Computed values

We ran HSEsol on PtAu in P4/mmm (1 + 1 superlattice) and found that its density of electronic states g(E) within roughly 0.4 eV on either side of the Fermi level is 0.547 states/eV per atom.